Simulation summary

compound  symmetry  system  functional  remark  result
an O vacancy near the interface of amorphous HfO2 on amorphous SiO2  -  2.0 Å into the amorphous HfO2 from interface 1  HSE06 hybrid DFT  one site in one model; the glass itself may hold the carrier; this method missed its lab check  transition level above valence band of amorphous HfO2 (0/-1) 4.68 eV; transition level above valence band of amorphous HfO2 (-1/-2) 4.80 eV
reaction AlH3(N(CH3)3)* → AlH2(N(CH3)3)* + H* on Al-terminated RuAl(100) precovered with 13.0 F per nm²  -  1.07 nm² cell  optB88-vdW//rev-vdW-DF2  the same calculation in rev-vdW-DF2 missed its lab check on clean surfaces' barriers; the surface itself rearranges; the layer rearranges into a higher form than its reference, and a lower one may exist; no saddle, as the path falls straight to the products; the top lies below the separated reactants or products  energy of the proposed path's top relative to the gas-phase reactant -2.19 eV
amorphous In-Ga-Zn-O (In:Ga:Zn = 2:1:3)  -  O atom (neighbours In at 2.05 Å (which has 5 O), In at 2.09 Å (6 O), In at 2.11 Å (6 O); 2.95 Å from the defect) at interstitial H (charge -1; as H on metal; nearest metals Zn at 1.7 Å, In at 1.9 Å, Zn at 2.9 Å, Zn at 3.4 Å and Ga at 3.5 Å)  LAK on r2SCAN geometries  such values missed their lab check; a learned potential made the glass; usually not the lowest form at this charge; includes a lasting rearrangement of the glass  quadrupole coupling C_Q of ¹⁷O 4.01 MHz; field-gradient asymmetry η 0.39
amorphous In-Ga oxide (In:Ga = 2:1)  -  O atom (bonded to 3 In at 2.07 to 2.12 Å), defect-free, quenched sample 3  LAK on r2SCAN geometries  such values missed their lab check; a learned potential made the glass  quadrupole coupling C_Q of ¹⁷O 5.88 MHz
alpha-quartz SiO2  -  Al-on-Si substitution neighboring a Sn-on-Si substitution (AlSi–SnSi), charge 0, spin 1/2, about C1 symmetry, nucleus: Si with 4 O at 1.60 to 1.62 Å, 4.62 Å from the atom with the most spin  DD-PBE0 on HSE06 geometries  HSE06, which gave the structure, may spread the hole too far  net spin on the atom (in its Voronoi cell) 0.000 electrons
surface reaction CH3C_ads → CH3_ads + C_ads over Rh(100)  -  -  r2SCAN+rVV10//rev-vdW-DF2  the same calculation in rev-vdW-DF2 missed its lab check  activation barrier from the adsorbed reactant 1.15 eV
pristine bixbyite-type In2O3(111)  -  O atom (bonded to C, and to In of the surface) of intact adsorbed acetic acid, coverage 0.56 per nm²  r2SCAN ΔSCF on r2SCAN+rVV10 geometries  at best metastable, as a reacted form is lower  core-level O 1s binding energy (from the vacuum level of the adsorbate-free surface, calibrated to one measured line) 535.19 eV; core-level O 1s binding-energy shift (relative to the substrate's own line) 0.25 eV; initial-state part of the O 1s shift (relative to the substrate's own line) -0.89 eV; final-state (screening) part of the O 1s shift (relative to the substrate's own line) 1.14 eV
HfO2  Pca2_1, no. 29  O self-interstitial (O_i), net spin 0 μB at charge 0 and 1 μB at charge -1  HSE06 hybrid DFT  a lower electronic state was found; one charge is never the lowest (negative U); such energies were too low in their lab check  vertical photoionization energy (electron release from charge -1) 6.06 eV
F-covered AlN(0001) (3 F per 4 topmost Al)  -  intact adsorbed acetic acid, coverage 1.00 per nm²  r2SCAN on r2SCAN+rVV10 geometries  the slab has an unscreened polarization field; a bond of the surface opens  shift of the vacuum level by the adsorbate (relative to the adsorbate-free surface) -0.28 eV
bare non-crystalline Al2O3  -  intact adsorbed ZrCl4, coverage 0.90 per nm²  r2SCAN on r2SCAN+rVV10 geometries  one small patch, and a learned potential made the glass; at best metastable, as a reacted form is lower  shift of the vacuum level by the adsorbate (relative to the adsorbate-free surface) 0.52 eV
hydrogen-terminated silicon (110) with one Si-H bond per top-layer atom  -  etch step (*Si)(*SiH)2Si(CH3) + H2O(g) → (*Si)(*SiH)Si(CH3)(OH) + *SiH2 (H2O breaking the Si-Si chain bond), 1.25 nm² cell  transition-state theory on RPBE//r2SCAN+rVV10  r2SCAN+rVV10 missed its lab check on barriers  log10 of the rate of crossing the barrier in s⁻¹ (from the gas at 1 Torr, per free site, 25 °C) -42.5; log10 of the rate of crossing the barrier in s⁻¹ (from the gas at 1 Torr, per free site, 250 °C) -23.5; log10 of the rate of crossing the barrier in s⁻¹ (from the gas at 1 Torr, per free site, 600 °C) -13.2
SiC (4H polytype, (0001) surface, each top Si singly H-terminated)  -  etch step (*C)3Si• + BCl3(g) → (*C)3SiCl + BCl2(g) (the dangling bond taking Cl from BCl3), 0.98 nm² cell  rev-vdW-DF2//r2SCAN+rVV10  r2SCAN+rVV10 missed its lab check on barriers; on the hexagonally stacked one of this polytype's two terraces; semilocal DFT tends to lower or remove radicals' barriers  activation barrier (from the adsorbed state) 0.55 eV; transition-state energy (relative to the separated reactants) 0.24 eV; reverse barrier (from the adsorbed products) 0.19 eV; overall barrier (largest rise from any state to a later one, desorption included) 0.61 eV